MgCd2Te3 (space group Imm2), (010) surface, 6.9 Å film by PET-OMAD-S (machine-learned potential) → E_surf 0.3 J m⁻²
low quartz (O₂Si) by GGA-PBE → calculated band-gap energy 5.7 eV; vs measured: band gap = 9.0 eV (quartz, approximate)
Ga4As3Sb (space group R3m) by mBJ → calculated widest band gap in the vicinity of the Fermi level 0.463 eV, calculated energy separation between the highest filled and lowest empty states 0.463 eV; vs measured: GaAs0.75Sb0.25 (alloy, F-43m): band gap = 1.08 eV (film, 300 K, photoemission)
Mg₄O₅Zn, thin film exposing the (100) face, ≈9-Å-thick layer, film plane {211} in the underlying cubic frame, outermost Mg exchanged for Cu by GGA-PBEsol → avg. NN distance rNN 1.973 Å, vertical distance between the top and bottom atoms 7.545 Å, substituent–host NN distance in the slab 1.867 Å
InBP2 (space group R3m), (11-20) surface, 7.4 Å film by WC → valence band maximum below the vacuum level 5.0 eV
NiPdSi₂(001) surface (space group P2₁/m), 17.5 Å thick film by rev-vdW-DF2 → work function Φ 4.8 eV
Al₅P₃Sb₂ (space group C2) by HSE06@PBE → calculated band-gap energy 1.8 eV
Mo₄V(010) surface (space group Fmmm), 8.9 Å thick film by MACE-MPA-0 (machine-learned potential) → E_surf 2.8 J m⁻²
AgAl6 (space group R-3), (11-20) surface, 7.5 Å film by GGA-PBE → DOS near EF (about ±0.2 eV) 0.357 states/eV per atom
GaIn₂O₆Sc (space group R3) by GGA-PBEsol → calculated widest band gap in the vicinity of the Fermi level 2.393 eV, calculated energy separation between the highest filled and lowest empty states 2.393 eV
Al2TeSe (space group R3m), sheet, 1 layer by PBE+D3(BJ) (remark: doubtful) → valence band maximum below the vacuum level 5.3 eV
6H-SZn(101̄0) surface (space group P6₃mc), 7.8 Å thick film by PET-OMAD-S (machine-learned potential) → E_surf 0.9 J m⁻²